YSc2Al3N6 in P-3m1, Cd substituting for Sc, 1 in 8; DFT-PBEsol (remark: doubtful); net spin magnetisation per cell: 0.356 μB; maximum atom-resolved spin moment: 0.049 μB
Ca2Pt3AlGe4 in P-4m2, neutral point defect v_Pt (5-fold site), 30-atom cell, from the pure elements; r2SCAN+SOC (remark: doubtful: it includes the strain energy of another functional's geometry); formation energy: 1.9 eV
Sr2FeAlO6 in P4/mmm, neutral point defect v_O (next to 1 Al and 1 Fe), 40-atom cell; DFT-PBEsol; mean outward relaxation of the nearest neighbours around the defect: 0.172 Å; largest displacement of a host atom: 0.175 Å
TiW5AlCu in Pmm2; DFT-r2SCAN; mass density: 14.51 g/cc; average distance from each atom to its closest neighbor: 2.531 Å; mean interatomic distance between aluminum and its 12 nearest neighbouring atoms: 2.763 Å; mean interatomic distance between copper and its 12 nearest neighbouring atoms: 2.768 Å
niobium(IV) sulfide (NbS2), point defect As_S in a sheet, 1 in 24; DFT-r2SCAN; electronic DOS in a window of about ±0.4 eV centered on the Fermi energy: 0.341 states/eV per atom
MgZrPdCu in F-43m; PET-OMat-S (machine-learned potential) (remark: without LO-TO splitting); highest phonon wavenumber at q = 0 (without LO–TO splitting): 256 1/cm
La3CuSiS7 in P6_3, point defect Se_S (site 3 of 3), 1 in 28; DFT-HSE06; theoretical maximum bandgap in the neighbourhood of the Fermi energy: 2.648 eV; theoretical E_gap (HOMO-LUMO): 2.648 eV
CaMg6Cu6 in C2/m; optB88-vdW; electronic DOS in a window of about ±0.4 eV centered on the Fermi energy: 0.408 states/eV per atom
La2PdCuGe2 in P-6m2, neutral point defect Pd_i, 24-atom cell; DFT-r2SCAN; largest displacement of a host atom: 0.610 Å
ScAg3P2O8 in C2/m; HSE12s; theoretical electronic band gap: 3.6 eV
BaMoO3 in P6_3/mmc, point defect Bi_Mo, 1 in 8; r2SCAN+SOC (remark: doubtful: it includes the strain energy of another functional's geometry); substitution energy: 3.7 eV
Hf2AsP in R-3m, point defect Zr_Hf, 1 in 32; DFT-HSE06; electronic DOS in a window of about ±0.4 eV centered on the Fermi energy: 0.335 states/eV per atom
Pt2B, slab model of the (10-11) surface, about 10 Å thick, with Pd for the outermost Pt; DFT-HSE06; WF: 5.1 eV
UIr2Ge2 in P4/nmm; HISS (remark: not the ground state); net magnetization: 0.5 μB/atom
Cd2ZnTe3(100) surface in C2, 13.5 Å film; DFT-HSE06; theoretical Eg^dir: 2.113 eV
Mg2Rh2Zn in P4/mbm, (101) surface, 13.2 Å film; DFT-PBEsol (remark: doubtful); electronic DOS in a window of about ±0.2 eV centered on the Fermi energy: 0.531 states/eV per atom